DFT (r2SCAN) predicts that Ga4HfTi2 (Immm, No. 71) has a density of states within about 0.2 eV of the Fermi level of 0.445 states/eV per atom.

DFT-LDA gives ScAl2P6 (P6/mmm) a density of states within about 0.2 eV of the Fermi level of 0.334 states/eV per atom.

DFT (r2SCAN) gives Mn6Si3Ge (R3m) (at 3 GPa) a density of states within about 0.2 eV of the Fermi level of 0.575 states/eV per atom, a spin polarisation near the Fermi level of 10.29 % and a largest spin moment on one atom of 1.871 μB.

DFT (r2SCAN) predicts that Cr2Ir (Fd-3m, No. 227) (+1% equibiaxial strain in (001)) has a density of states within about 0.2 eV of the Fermi level of 0.692 states/eV per atom, an energy relative to the unstrained cell of 3.668 meV/atom and a mean in-plane stress, positive in tension of 4.824 GPa.